r²SCAN run on Ir2Al9 (No. 14) finished: dip position in the reflection spectrum = 560 nm, reflectance at the dip = 54 %
r²SCAN run on Heusler Ni2HfAl (No. 225) finished: dip position in the reflection spectrum = 650 nm, reflectance at the dip = 33 %
r²SCAN run on HfCo3Si2 (No. 191) finished: dip position in the reflection spectrum = 670 nm, reflectance at the dip = 44 %
r²SCAN run on DyAuIn (No. 189) finished: dip position in the reflection spectrum = 490 nm, reflectance at the dip = 45 %
r²SCAN run on Ti4ZnAlC2 (No. 187) finished: dip position in the reflection spectrum = 530 nm, reflectance at the dip = 40 %
r²SCAN run on SrMg2Pd (No. 63) finished: dip position in the reflection spectrum = 440 nm, reflectance at the dip = 48 %
r2SCAN+rVV10 run on CaC12 (No. 191) finished: dip position in the reflection spectrum = 400 nm, reflectance at the dip = 15 %
r²SCAN run on MgTiRhPd (No. 216) finished: dip position in the reflection spectrum = 410 nm, reflectance at the dip = 44 %
r²SCAN run on Ir2Te3 (No. 167) finished: dip position in the reflection spectrum = 600 nm, reflectance at the dip = 45 %
r²SCAN run on YCoNiB2 (No. 119) finished: dip position in the reflection spectrum = 520 nm, reflectance at the dip = 42 %
r²SCAN run on Sc2In2S (No. 166) finished: dip position in the reflection spectrum = 450 nm, reflectance at the dip = 44 %
r²SCAN run on Y4Ni4Bi3Sb5 (P-4m2) finished: dip position in the reflection spectrum = 600 nm, reflectance at the dip = 44 %